First-principles data

Task: estimate the HSE06 hybrid DFT result for cubic Ta7Co in Im-3m.
Answer: theoretical band gap 0.0 eV

Task: estimate the HSE06 hybrid DFT result for CdTiGa2 in P4/mmm.
Answer: theoretical band gap 0.0 eV

Q: What does HSE06 hybrid DFT give for monoclinic ZrNb2Si3Ge3 in C2?
A: The theoretical band gap is 0.0 eV.

Task: estimate the HSE06 hybrid DFT result for Zr3O in R-3c (+0.75% uniaxial strain along [11-20]).
Answer: theoretical band gap 0.0 eV

Q: What does HSE06 hybrid DFT give for trigonal rubidium lithium molybdate (RbLiMoO4) in P31c (+1% biaxial strain in the (0001) plane)?
A: The theoretical band gap is 6.2 eV.

Q: What does DFT (PBEsol) give for rhombohedral TaMoCo10 in R-3?
A: The theoretical band gap is 0.0 eV.

Q: What does DFT (PBEsol) give for tetragonal Nb4Si4BiSb3 in I4mm?
A: The theoretical band gap is 0.0 eV.

Q: What does OFR2 give for orthorhombic Ag2PdSe2 in Cmc21?
A: The theoretical band gap is 0.0 eV.

Task: estimate the HSEsol result for TaNbNi in Fmmm.
Answer: theoretical band gap 0.0 eV

Task: estimate the DFT (PBEsol) result for orthorhombic Ga2HfO5 in Cmcm.
Answer: theoretical band gap 3.4 eV

Q: What does r2SCAN meta-GGA give for rhombohedral Ti2VCr2N5 in R3m (remark: doubtful)?
A: The theoretical band gap is 0.0 eV.

Q: What does r2SCAN meta-GGA give for rhombohedral Mg2Zn5S4Se3 in R3m?
A: The theoretical band gap is 2.3 eV.

Task: estimate the DFT (PBEsol) result for monoclinic HfTaV2C4 in C2/m.
Answer: theoretical band gap 0.0 eV

Q: What does HSE06 hybrid DFT give for monoclinic Sr2CaRhS6 in P21/c?
A: The theoretical band gap is 0.0 eV.

Q: What does HSE06 hybrid DFT give for orthorhombic Mg2CdS2Te in Cmc21 (+1.5% biaxial strain in the (001) plane)?
A: The theoretical band gap is 3.0 eV.

Task: estimate the DFT (PBEsol) result for tetragonal ScAuSn5 in P4/mmm (on the lattice of ScAuIn5).
Answer: theoretical band gap 0.0 eV

Task: estimate the HSE06 hybrid DFT result for trigonal NbWAl10 in P312.
Answer: theoretical band gap 0.0 eV

Q: What does HSEsol give for rhombohedral TaNbCo3Cu in R3m?
A: The theoretical band gap is 0.0 eV.

Q: What does r2SCAN meta-GGA give for orthorhombic TaV2Si6 in C222 (at 2.5 GPa)?
A: The theoretical band gap is 0.0 eV.

Q: What does HSE06 hybrid DFT give for orthorhombic tin(II) telluride (SnTe) in Pnma?
A: The theoretical band gap is 0.5 eV.
Measurements on SnTe (rock-salt, Fm-3m) find a band gap of 0.3 eV (0 K, direct).

Task: estimate the HSEsol result for orthorhombic Ca3LuNP2 in Immm.
Answer: theoretical band gap 1.1 eV

Q: What does DFT (PBEsol) give for A15 Nb3Sn in Pm-3n?
A: The theoretical band gap is 0.0 eV.
In experiments on it, the band gap is 0 eV (A15, a metal, no gap).

Q: What does r2SCANh give for rhombohedral CsRbSn2O3 in R-3m (+2.4% shear strain between [1-100] and [0001])?
A: The theoretical band gap is 1.9 eV.

Q: What does evGW0@r2SCAN give for rhombohedral Ba2BiBr in R-3m (on the lattice of Ba2BiI)?
A: The theoretical band gap is 1.9 eV.

Q: What does HSE06 hybrid DFT give for TaNbS5 in Pm?
A: The theoretical band gap is 0.0 eV.

Q: What does HSE06 hybrid DFT give for rhombohedral Al13C2 in R-3m?
A: The theoretical band gap is 0.0 eV.

Q: What does PBEsol+DMFT give for VZrS2Se2 in C2/m?
A: The theoretical band gap is 0.0 eV.

Task: estimate the HSE06 hybrid DFT result for MgY2Ni4Si3 in P-4m2 (+0.5% biaxial strain in the (110) plane).
Answer: theoretical band gap 0.0 eV

Q: What does r2SCAN meta-GGA give for tetragonal CaCrCoC2 in I-4m2 (spins 120° spiral)?
A: The theoretical band gap is 0.0 eV.

Task: estimate the HSE06 hybrid DFT result for trigonal Zr4FeAl2O in P-3m1 (on the lattice of Ti4FeAl2O).
Answer: theoretical band gap 0.0 eV

Task: estimate the evGW0@PBEsol result for triclinic CaAsP2 in P-1.
Answer: theoretical band gap 1.1 eV

Q: What does HSE06+D3 give for trigonal ZrSnPtS6 in P3m1 (+1% biaxial strain in the (0001) plane)?
A: The theoretical band gap is 1.4 eV.